Calculated properties

In<sub>5</sub>GaAsP<sub>3</sub>Sb<sub>2</sub> (space group P1, #1) was studied in LDA, where its ΔE<sub>f</sub> equals -0.16 eV atom⁻¹.

Mo<sub>2</sub>RhIr (space group Pmmm, #47) was studied in MS-PBEl (remark: doubtful: it includes the strain energy of another functional's geometry), where its ΔE<sub>f</sub> equals -0.27 eV atom⁻¹.

SrLaAuIn (space group F-43m, #216) was studied in HSE06 (remark: doubtful: it includes the strain energy of another functional's geometry), where its ΔE<sub>f</sub> equals -0.59 eV atom⁻¹.

SrCuCl<sub>4</sub> (space group I4/mcm, #140) was studied in PET-OMat-S+D3(BJ) (machine-learned potential) (remark: not the ground state), where its ΔE<sub>f</sub> equals -1.73 eV atom⁻¹.

Within PBEsol, Nb<sub>2</sub>RuAl<sub>3</sub> (space group R-3m, #166) is found to have a ΔE<sub>f</sub> of -0.44 eV atom⁻¹.

AgInSnTe<sub>3</sub>Se (space group P1, #1) was studied in PBEsol, where its ΔE<sub>f</sub> equals -0.22 eV atom⁻¹.

thortveitite-type yttrium disilicate was studied in SevenNet-0 (machine-learned potential), where its ΔE<sub>f</sub> equals -3.26 eV atom⁻¹.

magnesium orthosilicate (space group I-42d, #122) was studied in PBEsol, where its ΔE<sub>f</sub> equals -2.87 eV atom⁻¹. Experimentally, Mg2SiO4 (Pnma) has a formation enthalpy of -2174 kJ/mol (298 K).

MgAuZn (space group Imma, #74) was studied in HSE06 (remark: doubtful: it includes the strain energy of another functional's geometry), where its ΔE<sub>f</sub> equals -0.37 eV atom⁻¹.

Y3C2 (space group P-3m1) was studied in rev-vdW-DF2, where its ΔE<sub>f</sub> equals -0.40 eV atom⁻¹.

Within r2SCAN, PbNi<sub>2</sub>Sn<sub>2</sub>O<sub>7</sub> (space group I4/mmm, #139) (remark: not the ground state) is found to have a ΔE<sub>f</sub> of -1.43 eV atom⁻¹.

Within SCAN, AlInGaAsP2 (space group C2221) (remark: doubtful: it includes the strain energy of another functional's geometry) is found to have a ΔE<sub>f</sub> of -0.46 eV atom⁻¹.

ZnAlAsS (space group R3m) was studied in LDA (remark: doubtful: it includes the strain energy of another functional's geometry), where its ΔE<sub>f</sub> equals -0.67 eV atom⁻¹.

ZnY<sub>2</sub>O<sub>4</sub> (space group Cmcm, #63) was studied in MACE-MPA-0 (machine-learned potential), where its ΔE<sub>f</sub> equals -2.83 eV atom⁻¹.

Within HSE06, Rh<sub>3</sub>IrAl<sub>4</sub> (space group P4/mmm, #123) is found to have a ΔE<sub>f</sub> of -1.32 eV atom⁻¹.

Within PBEsol, Au<sub>5</sub>InSb (space group P4/mmm, #123) is found to have a ΔE<sub>f</sub> of -0.03 eV atom⁻¹.

Nb4AlSiC2 (space group P-6m2) was studied in HSE06 (remark: doubtful: it includes the strain energy of another functional's geometry), where its ΔE<sub>f</sub> equals -0.68 eV atom⁻¹.

Tl<sub>3</sub>BiSe<sub>4</sub> (space group I4/mmm, #139) was studied in LDA, where its ΔE<sub>f</sub> equals -0.29 eV atom⁻¹.

Within LDA, Ba<sub>2</sub>ZnAsSb (space group P2<sub>1</sub>/m, #11) is found to have a ΔE<sub>f</sub> of -0.90 eV atom⁻¹.

Within PET-OMat-S (machine-learned potential), Al<sub>3</sub>Rh<sub>2</sub> (space group P-3m1, #164) is found to have a ΔE<sub>f</sub> of -0.83 eV atom⁻¹.

Within PBEsol, AlAgSeS (space group P3m1, #156) is found to have a ΔE<sub>f</sub> of -0.62 eV atom⁻¹.

Within r2SCAN+D3(BJ)-ATM, NaLuBi<sub>2</sub>O<sub>6</sub> (space group R3, #146) is found to have a ΔE<sub>f</sub> of -1.92 eV atom⁻¹.

Within PET-MAD-S 1.6 (machine-learned potential), InAl<sub>3</sub>P<sub>2</sub>SbAs (space group Amm2, #38) is found to have a ΔE<sub>f</sub> of -0.44 eV atom⁻¹.

Within PBEsol, LaZrTaO<sub>6</sub> (space group P4<sub>2</sub>nm, #102) is found to have a ΔE<sub>f</sub> of -3.24 eV atom⁻¹.